crystal & symmetry & theory & density (RPA) [g cm⁻³] \\
\hline
Th$_{3}$IrH$_{4}$O$_{4}$ & P4/mmm, No. 123 & derived from the RPA on the volume (on r2SCAN's orbitals) & 11.07 \\